1. BaB₂C₁₆ in Cmmm: DFT-r2SCAN share of the positive part of the expansion at 300 K that modes with a negative Grüneisen parameter cancel, by r2SCAN 72 %, mean linear thermal expansion at 300 K in the full quasi-harmonic approximation by r2SCAN 1.1 10⁻⁶/K
2. TaAg₃S₄(010) in Pmn2₁: r2SCAN+rVV10 ionization potential 6.01 eV
3. Cs4Te3S3 in P21, (20-1) surface: r2SCAN+rVV10 surface energy 0.29 J/m²
4. SrHg3Ti4O12 in R-3, (02-21) surface: DFT-r2SCAN surface energy 1.17 J/m²
5. MnSiB₂O₆ in R3̄: r2SCAN+U density 3.84 g/cm³, energy above competing phases 59 meV/atom
6. ZrSeS2 in P21/m, carriers: holes: HSE06 with spin-orbit coupling where it matters, at 300 K density-of-states mass of the holes in HSE06 0.91 mₑ
7. Au₄MgY in F4̄3m: DFT-r2SCAN volume 19.9 Å³ per atom
8. Al₃Hf₃C₅ in R3m, spin-orbit: if heavy: the bands' velocities (r2SCAN, with PBEsol's spin-orbit correction) plasma energy in r2SCAN, with any correction for spin-orbit coupling 3.53 eV